Computed values

formula & space group & system & expt. & theory & remark & result \\
\hline
orthorhombic PbHfO3 & Pbam & [010] axis strained uniaxially by -0.5% & - & PBE & - & m_e* 0.34 m_e \\
wurtzite AlN & P63mc & - & electronic permittivity 4.6, refractive index 2.15 (at 413.3 nm) & LDA & - & average ε_∞ 4.473; isotropically averaged refractive index n(λ → ∞) 2.115; Δn (n_e − n_o) 0.051 \\
Al2PAs & R3m & +1.2% biaxial strain in the (0001) plane & - & HSE06@PBE & - & theoretical min. direct gap 2.832 eV \\
Zn2InAl3O8 & Cm & -1.5% biaxial strain in the (100) plane & - & PBE & - & strain energy per atom 5.460 meV per atom; average in-plane stress (σ_xx + σ_yy)/2 (tensile > 0) -5.323 GPa \\
InAlPAs & P3m1 & - & - & PBEsol & - & mean atomic volume 24.1 Å³/atom \\
SnGe3Te4 & Cm & -1.5% biaxial strain in the (001) plane & - & PET-OMat-S (machine-learned potential) & - & mean atomic volume 29.2 Å³/atom \\
Sc2CaSnO6 & R3 & - & - & SevenNet-l3i5 (machine-learned potential) & - & formation enthalpy -2.87 eV per atom \\
In2GaAs3 & P3m1 & on the lattice of In2GaP3 & - & PET-OMat-S (machine-learned potential) & - & elastic stiffness coefficient c44 22.24 GPa \\
HfZrO3Te & - & 2D sheet, +2% uniaxial strain along the shortest lattice vector, other dimensions fixed & - & PBEsol & doubtful & ionization energy 5.13 eV \\
Ca3Ag2 & P4/mbm & - & - & SevenNet-l3i5 (machine-learned potential) & - & bulk elastic modulus 33 GPa \\
wurtzite AlSb & P63mc & +0.75% biaxial strain in the (0001) plane & unstrained AlSb (sphalerite, F-43m): density 4.218 g/cm³ & PBEsol & - & length of lattice vector a 4.382 Å; unit-cell parameter c 7.132 Å; volumetric mass density 4.165 g/cc; mean distance to the closest neighbouring atom 2.680 Å; shortest Al–neighbor distance in the first coordination shell 2.680 Å; longest center-to-vertex distance in the Al coordination polyhedron 2.681 Å \\
VTiO3 & Pm-3m & at p = 4 GPa & - & PBEsol+SOC & - & density of states within about 0.2 eV of the Fermi energy 0.756 states/eV per atom; maximum local spin moment 2.620 μ_B \\
ZrI4 & P2/c & -2.4% uniaxial strain along [100] & - & LDA & - & strain energy per atom 1.146 meV per atom; stress along the uniaxial loading direction (positive for tension) -0.395 GPa \\
cubic perovskite KNiF3 & - & - & - & r2SCAN & not the ground state & magnetic moment 0.40 μ_B/atom \\
cubic ReO3 & - & - & - & PBE+SOC & doubtful & density of states within about 0.2 eV of the Fermi energy 0.224 states/eV per atom \\
Co2OS & P-6m2 & - & - & PET-OMat-S (machine-learned potential) & - & min. optical phonon freq. at Γ (imag. as negative) 101.9 cm-1 \\
TaNbC2 & P-6m2 & [11-20] axis strained uniaxially by +2% & - & PBE & doubtful & strain energy per atom -0.264 meV per atom \\
LiRuSc2 & Fm-3m & - & - & r2SCAN & - & mean atomic volume 17.3 Å³/atom \\
BaSrZr2O6 & P4/mmm & - & - & PBE & - & m_e* 0.49 m_e \\
BaTiGe & P4/nmm & - & - & r2SCAN & - & density of states within about 0.2 eV of the Fermi energy 1.208 states/eV per atom \\
PtRu3 & R-3m & [1-100] axis strained uniaxially by -3% & - & MACE-MPA-0 (machine-learned potential) & - & strain energy per atom 20.12 meV per atom; stress along the uniaxial loading direction (positive for tension) -14.87 GPa \\
WMo3S8 & Imm2 & +3% biaxial (010) strain at constant perpendicular cell length & - & PBE+D3(BJ) & - & mean distance to the closest neighbouring atom 2.422 Å; shortest Mo–neighbor distance in the first coordination shell 2.422 Å; longest center-to-vertex distance in the Mo coordination polyhedron 2.431 Å \\
LiNbO3-type ZnGeO3 & R3c & under biaxial strain of +2% in the (0001) plane & - & HSE06@PBE & - & theoretical band gap 3.21 eV \\
ReMoO6 & P4/mmm & - & - & PBEsol & - & mean atomic volume 13.4 Å³/atom \\